Al6N5P in No. 156 by r²SCAN+rVV10 → density of states N(E) averaged over approximately E_F ± 0.4 eV 0.065 states/eV per atom
Li2Pd4ZnSn in No. 166, Pd_Zn[0], 32 atoms/cell by PBEsol → density of states N(E) averaged over approximately E_F ± 0.4 eV 0.365 states/eV per atom
ZrCuSiAs in No. 129, (001) biaxial strain ε_∥ = +2%, ordered-cell indexing by r2SCAN → density of states N(E) averaged over approximately E_F ± 0.4 eV 0.175 states/eV per atom
EuAu5 in No. 191 by r2SCAN (remark: doubtful) → density of states N(E) averaged over approximately E_F ± 0.4 eV 0.850 states/eV per atom, spin polarization ratio near the Fermi energy 58.67 %
ordered Ta0.5Nb0.5Ru3 in No. 12, Va_Ru[0] (next to 1 Nb, 8 Ru and 3 Ta), 32 atoms/cell by LDA → density of states N(E) averaged over approximately E_F ± 0.4 eV 1.022 states/eV per atom
Si5C3Ge2 in No. 8, Va_Si[0] (site 5 of 5), 30 atoms/cell by PBEsol (remark: doubtful: the average over energy may be far from the value at the Fermi level itself, and can even change the other way) → density of states N(E) averaged over approximately E_F ± 0.4 eV 0.139 states/eV per atom
RuCuAl4 in No. 166, H_i[0], 24 atoms/cell by LAK → density of states N(E) averaged over approximately E_F ± 0.4 eV 0.350 states/eV per atom
ScIrAs in P31m, neutral N interstitial, 27-atom cell by LDA → density of states N(E) averaged over approximately E_F ± 0.4 eV 0.441 states/eV per atom
LiSr4Mg in No. 97 by PBE → density of states N(E) averaged over approximately E_F ± 0.4 eV 1.015 states/eV per atom
GdCo3Ni2 in No. 65 by rSCAN (remark: not the ground state) → density of states N(E) averaged over approximately E_F ± 0.4 eV 0.948 states/eV per atom, spin polarization ratio near the Fermi energy -66.02 %, maximum spin magnetic moment on a single atom 6.654 μB
Si2CGe in No. 160, O_i[0], 28 atoms/cell by r2SCAN → density of states N(E) averaged over approximately E_F ± 0.4 eV 0.091 states/eV per atom
3R-NbS2 in No. 160, Cl_S (site 1 of 2), x_Cl = 7.14% by PBE+D3(BJ) (remark: doubtful) → density of states N(E) averaged over approximately E_F ± 0.4 eV 0.627 states/eV per atom
AlB2-type HfB2 in No. 191, O_i[0], 24 atoms/cell by PBEsol → density of states N(E) averaged over approximately E_F ± 0.4 eV 0.139 states/eV per atom
SrHg2Si2 in No. 44, Al_Si (5-fold site), with 25% aluminum and -1.2% equibiaxial strain parallel to (001) in the ordered crystal's frame by PBE+D4 → density of states N(E) averaged over approximately E_F ± 0.4 eV 0.303 states/eV per atom
Pt2Si in I4/mmm by PBEsol → density of states N(E) averaged over approximately E_F ± 0.4 eV 0.268 states/eV per atom
Ag6SnSb in No. 25, Sb_Ag[0] (site 3 of 4), 32 atoms/cell by AM05 → density of states N(E) averaged over approximately E_F ± 0.4 eV 0.279 states/eV per atom
CoAl5 in No. 10, Va_Al[0] (next to 8 Al and 4 Co), 36 atoms/cell by PBEsol → density of states N(E) averaged over approximately E_F ± 0.4 eV 0.438 states/eV per atom
Ti4CN3 in No. 166, Va_C[0], 32 atoms/cell by optB86b-vdW → density of states N(E) averaged over approximately E_F ± 0.4 eV 0.403 states/eV per atom
CoAgAl2 in P4/mmm, under -3% of biaxial strain in the (001) plane (on the ordered crystal's own axes) by SCAN → density of states N(E) averaged over approximately E_F ± 0.4 eV 0.290 states/eV per atom, spin polarization ratio near the Fermi energy 27.78 %, maximum spin magnetic moment on a single atom 0.571 μB
TiMo3CN3 in No. 156 by PBE → density of states N(E) averaged over approximately E_F ± 0.4 eV 0.506 states/eV per atom
Ga2Al2N3P in No. 156, Si_P, substitution level 1/4 by PBEsol → density of states N(E) averaged over approximately E_F ± 0.4 eV 0.094 states/eV per atom
Z-phase NbCrN, at a (001) biaxial strain of -1.2% by LAK → density of states N(E) averaged over approximately E_F ± 0.4 eV 0.347 states/eV per atom
LaCu2Ge2 in No. 139 by RPBE → density of states N(E) averaged over approximately E_F ± 0.4 eV 0.280 states/eV per atom
CdCuO2 in P3m1 by LDA → density of states N(E) averaged over approximately E_F ± 0.4 eV 0.663 states/eV per atom, maximum spin magnetic moment on a single atom 0.001 μB
FePtPd2Ni4 in No. 99 by r2SCAN → density of states N(E) averaged over approximately E_F ± 0.4 eV 0.912 states/eV per atom, spin polarization ratio near the Fermi energy -62.69 %, maximum spin magnetic moment on a single atom 3.264 μB
TaSiC2 in No. 160, Si_Ta[0], 28 atoms/cell by AM05 (remark: doubtful: the average over energy may be far from the value at the Fermi level itself, and can even change the other way) → density of states N(E) averaged over approximately E_F ± 0.4 eV 0.328 states/eV per atom
ZrMo2 Laves phase, Y_Zr, substitution level 1/8 by WC → density of states N(E) averaged over approximately E_F ± 0.4 eV 0.682 states/eV per atom
rhombohedral Sb in No. 166 by revPBE → density of states N(E) averaged over approximately E_F ± 0.4 eV 0.182 states/eV per atom
Fe2Co3Ni3 in No. 115, Pd_Ni (next to 4 Co, 4 Fe and 4 Ni), x_Pd = 16.7% by revPBE → density of states N(E) averaged over approximately E_F ± 0.4 eV 0.841 states/eV per atom, spin polarization ratio near the Fermi energy -60.21 %, total spin moment per cell 24.71 μB, maximum spin magnetic moment on a single atom 2.890 μB
ordered W0.75Mo0.25Te2 in No. 6 by r²SCAN+rVV10 → density of states N(E) averaged over approximately E_F ± 0.4 eV 0.268 states/eV per atom
ordered HfSe0.75Te1.25 in No. 156 by LDA → density of states N(E) averaged over approximately E_F ± 0.4 eV 0.243 states/eV per atom
Ti6SeS5 in No. 187, Te_S (site 2 of 3), x_Te = 20% by PBE (remark: doubtful: the average over energy may be far from the value at the Fermi level itself, and can even change the other way) → density of states N(E) averaged over approximately E_F ± 0.4 eV 0.703 states/eV per atom